Q: What does LDA give for the CaAl2Si2(11-20) surface (P-3m1) (t_film = 8.3 Å)?
A: The ionisation energy is 4.04 eV.

Measurements on CdTe (zinc blende, F-43m) find an electron affinity of 4.28 eV (300 K).
Q: What does HSE06@PBE give for the (110) surface of zinc-blende CdTe (F-43m) (9.4 Å film)?
A: The conduction band minimum below the vacuum level is 3.69 eV.

Q: What does GGA-PBEsol give for the Al2CS(11-20) surface (R3m) (t_film = 3.4 Å)?
A: The conduction band minimum below the vacuum level is 3.05 eV.

Task: estimate the GGA-PBEsol result for Hf2CoPt3Si4 (Cm).
Answer: mass density 12.35 g/cm^3, mean nearest-neighbour (NN) spacing 2.403 Å, cell parameter a 10.84 Å, unit-cell edge length b 3.803 Å, length of lattice vector c 7.773 Å and conventional unit-cell parameter β 110.9 degrees

Q: What does MACE-MPA-0 (machine-learned potential) give for the zinc blende Sn0.5Ge0.5(110) surface (H-terminated 8.7 Å slab)?
A: The γ (relative to bulk and molecular H2) is 0.374 J/m^2.

Task: estimate the r²SCAN+D3(BJ)-ATM result for the CsCd4P3(11-20) surface (R-3m) (t_film = 10.9 Å).
Answer: computed energy gap 0.44 eV

Task: estimate the GGA-PBE result for Hf2GeN4 (Imma) (remark: doubtful: the cell and its end members may not have kept one structure).
Answer: ΔH_mix relative to Ge3N4 (Fd-3m) and Hf3N4 (Fd-3m) 157.9 meV/atom

Q: What does GGA-PBEsol give for the 2H-calcium digermanide(10-10) surface (t_film = 10.4 Å)?
A: The mean nearest-neighbour (NN) spacing is 2.644 Å, the extent of the slab's atomic coordinates along the surface normal is 9.887 Å and the closest atom–atom distance is 2.458 Å.

Q: What does GGA-PBEsol give for the ordered W0.5Mo0.5(001) surface (Imma) (t_film = 17.8 Å)?
A: The work function Φ is 4.79 eV.

Task: estimate the GGA-PBE result for the ScZnAlO4(11-20) surface (R3m) (t_film = 8.0 Å) (remark: doubtful: it includes the strain energy of another functional's geometry).
Answer: E_surf 1.26 J/m^2

Task: estimate the rev-vdW-DF2 result for a substitutional Sb impurity at the Se site (next to 3 W) in WTaSe2Te2 (P3m1) (substituted fraction x = 1/8).
Answer: cell parameter a 3.522 Å, length of lattice vector c 13.37 Å, average distance from the impurity site to the 3 nearest atoms 2.746 Å and relative change in volume per atom 0.520 %

Task: estimate the rSCAN result for the beta-TaNO(001) surface (t_film = 10.2 Å).
Answer: ionisation energy 7.25 eV